Q: What does r²SCAN give for ZnMgC (F-43m)?
A: The electron effective mass is 0.11 electron masses.

Task: estimate the r²SCAN result for ScCo2B2C (I4/mmm).
Answer: largest atomic moment 0.91 μB, magnetisation 0.00 T, size of the spin polarisation at Fermi level 0.0 % and lead of parallel spins over the best other order -28 meV per magnetic atom

Task: estimate the r²SCAN result for PtK2Se2 (Immm) (remark: without LO-TO splitting).
Answer: highest zone-center phonon 215 cm⁻¹

Q: What does r2SCAN, of the electrons alone, at long wavelengths give for Ba3In2MoO9 (P-3m1)?
A: The refractive index is 2.180 and the birefringence is 0.010.

Task: estimate the the Bethe-Salpeter equation (on r2SCAN's bands) result for GaSnO4B (Pnma).
Answer: binding energy of the lowest singlet exciton by the Bethe-Salpeter equation 0.748 eV, height of the first bright exciton above the lowest singlet 60 meV, separation of the lowest singlet from the first that isn't dark 60 meV, total oscillator strength of the first bright exciton 4.94 per nm³, best-polarised oscillator strength of the first bright exciton 14.8 per nm³ and height of the lowest singlet exciton above the lowest triplet 540.6 meV

Q: What does LDA give for Tc2H (P-31m)?
A: The volume is 9.8 Å³ per atom.

Task: estimate the r2SCAN with independent particles and HSE06's gap result for ZnCa2N2 (I4/mmm).
Answer: electronic permittivity by independent particles 5.63, spread of the onset of absorption between polarisations 0.04 eV, limiting solar efficiency of a film 500 nm thick 6.9 % and absorption coefficient at 589 nm 0.03 per μm

Q: What does r2SCAN+rVV10 give for CdMoTi2 (Cmmm)?
A: The magnetic moment is 0.00 μB per atom.